Simulation summary

Calculations on a loss peak (mostly the O-H stretch of OH bonded to Ga) in the infrared difference spectrum (after less before, reacting groups only, field normal to the surface, 20 cm-1 line width) of the step O-H* + SiMe3(NMe2) → O-SiMe3* + HNMe2 on a-InGaZnO₄ (6.9 OH/nm²) (supercell cross-section 1.2 nm²) with r²SCAN+rVV10 (remark: not checked against measurements; one small patch, and a learned potential made the glass; the product may have lower forms) yield a lost infrared intensity, normalised to one cell and quoted for a single line of matching height of 8.0 km/mol.

Calculations on copper on the gallium sublattice at a threading edge dislocation with b = 1/3⟨11-20⟩ in GaN (gallium(III) nitride) in P6₃mc (Burgers vector 1/3⟨11-20⟩, line along [0001], glide plane (1-100), core structure: 8 ring, one defect per 10.4 Å of line) with r2SCAN meta-GGA (remark: not checked against measurements) yield an ε(0/-1) − E_VBM,bulk at the core of 1.15 eV, a charge transition level ε(+1/0) in the bulk, relative to the VBM of 0.19 eV, a charge transition level ε(0/-1) in the bulk, relative to the VBM of 0.92 eV and a charge transition level ε(-1/-2) in the bulk, relative to the VBM of 2.29 eV.

With RPBE//r²SCAN+rVV10, we obtain for the reaction Co(CO)3(NO) → Co(CO)2(NO)* + CO (neutral ligand's displacement) on β-Si₃N₄(0001), surface coverage 6.0 NH₂ nm⁻² and 6.0 NH nm⁻² (periodic surface cell, 1.50 nm²) (remark: not checked against measurements) an adsorption energy before reaction, E(adsorbed) − E(separated) of 0.25 eV, an E(separated products) − E(separated reactants) of 0.87 eV, an energy change from separated reactants to products still adsorbed on the surface of 1.03 eV and an E_des of the gaseous product of -0.17 eV.

With r²SCAN on r²SCAN+rVV10 geometries, we obtain for the adsorbed product of the step W(CO)6 → W(CO)5* + CO on hydroxylated α-Al₂O₃ (0001) facet with bridge-bonded OH at a surface concentration of 15.3/nm² (surface concentration Γ = 0.73 nm⁻²) (remark: the product may have lower forms) an adsorption-induced vacuum level shift ΔE_vac (relative to the surface without adsorbate) of 1.24 eV.